hexagonal titanium palladium silicide (TiPdSi) (#189), (10-10) face, 9.2 Å slab / r2SCAN / work function φ: 4.43 eV
AsSeCl (P63mc), sheet, 1 layer / HSE06+BSE / binding energy E_b of the lowest-energy direct exciton: 0.675 eV / lowest dipole-allowed exciton energy: 2.103 eV
Pt3In8Ga (Pm-3m), (111) surface, 11.1 Å film / PBEsol / surface energy γ: 0.79 J/m2
orthorhombic intermetallic Ti2Sn (#62) / PBEsol / electronic DOS in a window of about ±0.4 eV centered on the Fermi energy: 1.003 states/eV per atom
orthorhombic intermetallic Ta5Sn (010) surface (#65), 13.7 Å slab / r2SCAN / work function φ: 4.98 eV
monoclinic Rb2BaCd2Se3S (#8) / r2SCAN / conduction-band effective mass: 0.28 m0
monoclinic intermetallic Y2Rh2Zn (100) surface (#15), 14.3 Å slab / HSE12s / electronic DOS in a window of about ±0.2 eV centered on the Fermi energy: 0.451 states/eV per atom
Hf4ZrS10 (C2/m), sheet, 2 layers / optB86b-vdW / calculated smallest valence-to-conduction band gap at the same k-point: 1.185 eV
tetragonal intermetallic TiCuSn4 (#124), zirconium dopant on a titanium site, 1/4 substitution / SOGGA / electronic DOS in a window of about ±0.4 eV centered on the Fermi energy: 0.632 states/eV per atom
Fe5Sb4 (I4/m) / PBEsol / magnetic moment per atom: 0.82 μB/atom
trigonal zirconium tin platinum sulfide (ZrSnPt2S8) (#156), neutral lithium interstitial, vs. pure elements, 36 atoms/cell / r²SCAN+rVV10 / defect formation enthalpy ΔH_f: -1.81 eV
hexagonal lutetium oxyselenide (11-20) surface (#194), 5.6 Å slab / HSE06 / average nearest-neighbor distance: 2.271 Å / separation of the film's two opposite outermost atomic planes: 4.854 Å / shortest interatomic distance: 2.129 Å
Fe3Ni4Pd (Cmmm) / EAM (force field) / Voigt–Reuss–Hill shear modulus: 49.16 GPa / Hill Young's modulus E_H: 132.5 GPa / highest phonon frequency at q = 0 for the cell used in the calculation: 291.2 1/cm / formation energy referenced to the Cmmm phases of Fe3Pd5 and Fe3Ni5: 21.02 meV atom⁻¹ / Poisson's ratio (Voigt–Reuss–Hill average): 0.348 / longitudinal wave speed c_L in a polycrystal: 4.842 km s⁻¹
tetragonal intermetallic NiCu3 (110) surface (#123), 7.1 Å slab / r2SCAN / surface energy γ: 1.97 J/m2
orthorhombic YSc2PtGa3Ge2 (#38) / r2SCAN / cell parameter a: 4.107 Å / lattice constant b: 12.01 Å / cell parameter along the c axis: 6.667 Å
indium selenide (In3Se4), lead dopant on an indium site (6-fold site) in a sheet, 1/12 substitution / PBEsol / substitutional energy: 0.24 eV
hexagonal niobium molybdenum silicide (NbMoSi) (#189) / PBEsol / bulk modulus B: 233 GPa
rhombohedral strontium lanthanum ruthenium oxide (SrLa2RuO6) (#148), nitrogen dopant on an oxygen site, 1/24 substitution / evGW0@r²SCAN (remark: doubtful: the run may have ended in a false, metastable or unconverged electronic or spin state) / calculated widest gap in the density of states around E_F: 1.375 eV / calculated gap between the highest occupied and lowest unoccupied levels: 1.375 eV
monoclinic Sr2CuP2O8 (001) surface (#12), 12.6 Å slab / PBEsol (remark: not the ground state) / highest spin moment of any atom: 0.617 μ_B
ZrTiSnS6 (P3m1), Ga substituting for Ti, 1 in 4 / PET-OMat-S (machine-learned potential) (remark: doubtful: it includes the strain energy of another functional's geometry) / substitutional energy: 3.46 eV
tetragonal intermetallic V8Al (110) surface (#139), 12.6 Å slab / MACE-MPA-0 (machine-learned potential) / surface energy γ: 2.63 J/m2
tetragonal intermetallic PtPd4 (110) surface (#87), 13.0 Å slab / HSE06 / electronic DOS in a window of about ±0.2 eV centered on the Fermi energy: 1.175 states/eV per atom
L12 Fe3Pt (Pm-3m), Au substituting for Pt, 1 in 8 / HISS (remark: doubtful: the cells may be in different spin or electronic states, so their differences needn't come from the stated change) / electronic DOS in a window of about ±0.4 eV centered on the Fermi energy: 0.162 states/eV per atom / spin polarization P close to the Fermi level: 6.43 % / net magnetic moment of the simulation cell (spin only): 77.35 μ_B / highest spin moment of any atom: 3.269 μ_B
triclinic cadmium pyrophosphate (#2), neutral lithium interstitial, 44-atom supercell / HSE06 / calculated widest gap in the density of states around E_F: 4.534 eV / calculated gap between the highest occupied and lowest unoccupied levels: 0.000 eV